Simulation summary

MgWN2 (R3m) by r²SCAN+rVV10 -> calculated least direct gap 2.00 eV
Sn7Ti8CuF48 (P4/mmm) by r2SCAN -> volume 18.8 Å³ per atom
TlGaS2O8F2 (P2_1/c) by r²SCAN+rVV10 -> net magnetic moment 0.00 μB per atom
Au11AgCu10Pd2 (P4/mmm) by r2SCAN -> density 14.61 g/cm³, energy above competing phases 8 meV/atom, cohesive energy 3.73 eV/atom, states at Fermi level 0.27 per eV per atom
W3Mo3Ge2Si10 (P4mm), interstitial H by r2SCAN -> binding energy of one added H atom -1.31 eV, volume that one added H atom takes up 3.2 Å³, change of the cell's net moment with one H atom added 0.00 μB
CaCs4I6 (R-3c) by r²SCAN+rVV10 -> volume 49.6 Å³ per atom
ZnGeO3 (Pnma) by r²SCANh -> volume 9.2 Å³ per atom
Sb9Te4 (R-3m) by r²SCAN+D4 -> formation energy -0.02 eV per atom
ZrSi2-type LuGe2, (021) face by r2SCAN -> surface energy 1.07 J/m²
Hf5Sc3YGe8Se24 (Cm) by r2SCAN -> volume 26.1 Å³ per atom
Ga10Zn3As4Te12 (P-43n) by r²SCAN+rVV10 -> density 5.63 g/cm³, energy above competing phases 10 meV/atom, cohesive energy 3.11 eV/atom
ThGa2I6 (P2_1/c) by HSE06 -> calculated band gap 3.02 eV
Sr5(PO4)3Cl (P63/m) by r2SCAN -> net magnetic moment 0.00 μB per atom
Pt6CsTe2 (P4/mmm) by r²SCAN+rVV10 -> shear modulus 23 GPa, Young's modulus 61 GPa
Ni2Hf3Si3 (Cmcm), (131) face, spin polarisation off by r2SCAN -> surface energy 2.12 J/m²
Zr2MgN (R-3m) by r2SCAN -> calculated band gap 0.00 eV
Y9C3O2NF6 (P1) by r2SCAN -> volume 14.6 Å³ per atom
rock-salt RbI by HSE06 -> calculated band gap 4.79 eV [experimental value: band gap = 6.1 eV (rocksalt)]
SrCa3O4 (Pm-3m) by DD-r²SCANH with spin-orbit coupling -> calculated band gap 6.38 eV
Zr2Cu3KO6 (P6_3/mcm) by HSE06 -> calculated least direct gap 3.44 eV, calculated band gap with spin-orbit coupling 3.43 eV
B20 FeGe (P2_13), (100) face by r2SCAN -> work function 4.49 eV
GaFeN2 (I-42d) by r2SCAN -> volume 11.3 Å³ per atom
Al3Zn13 (P-6m2) by r²SCAN+rVV10 -> volume 14.6 Å³ per atom
BaPtBi (P-6m2), (10-12) surface by r2SCAN -> surface energy 0.66 J/m²
Zn2GaSbN4 (Pc) by r2SCAN -> electronic permittivity by r2SCAN 6.39
Ta2B (P-3m1) by r2SCAN -> density 14.22 g/cm³, energy above competing phases 189 meV/atom, cohesive energy 7.80 eV/atom, states at Fermi level 0.73 per eV per atom [experimental value: Ta2B (tetragonal, I4/mcm): density = 15.2 g/cm³]
L12 Pt3Sn (Pm-3m), neutral Pt vacancy, Pt-rich by r2SCAN -> formation energy 0.59 eV
HfThCu7Ba16Te7O48 (P4/mmm) by r²SCAN+U -> volume 14.0 Å³ per atom
Hf2CsN3 (P-3m1), neutral N vacancy, N-rich growth conditions by r2SCAN -> formation energy 3.35 eV
Ba3O2 (I4_1md) by r²SCAN+rVV10 -> calculated band gap 0.00 eV
FeV2 (I4/mmm) by r2SCAN -> largest atomic moment 2.25 μB, magnetisation 0.00 T, size of the spin polarisation at Fermi level 0.00 %, lead of parallel spins over the best other order -12 meV per magnetic atom
orthorhombic ZnSiN2 (Pna21) by r2SCAN -> bulk modulus 214 GPa